{"compound": "Ru(0001) (bare) against a-Si3N4 terminated by NH2 at 4.3 per nm² and NH at 4.3 per nm²", "system": "initial uptake of tetrakis(dimethylamido)titanium with no inhibitor, precursor at 10 Pa", "method": "transition-state theory on rev-vdW-DF2//r²SCAN+rVV10 (no better than guessing on published processes)", "remark": "this method missed its lab check on sticking probabilities; first steps on ideal surfaces, not a film's selectivity; one patch of a glass that a learned potential made; the slab has a lower form; this approach missed its lab check on selectivity; uptake on Ru(0001) may be too high", "lg of the substrate-to-substrate uptake rate ratio, Ru(0001) divided by Si3N4, T = 150 °C": 4.9, "lg of the substrate-to-substrate uptake rate ratio, Ru(0001) divided by Si3N4, T = 250 °C": 5.5, "lg of the substrate-to-substrate uptake rate ratio, Ru(0001) divided by Si3N4, T = 350 °C": 5.9}